{"compound": "melt-quenched amorphous InGaZnO4 (quench rate 3 K/ps)", "system": "O atom (bonded to 1 Ga and 2 Zn; 3.26 Å from the defect) at an O vacancy (charge +2; the missing O was bonded to 2 In, 1 Ga and 1 Zn; nearest metals In at 2.4 Å, In at 2.5 Å, Zn at 2.5 Å, Ga at 2.9 Å and Ga at 3.4 Å)", "method": "HSE06 on r2SCAN geometries", "remark": "such values missed their lab check; a learned potential made the glass", "quadrupole coupling C_Q of ¹⁷O [MHz]": 5.31}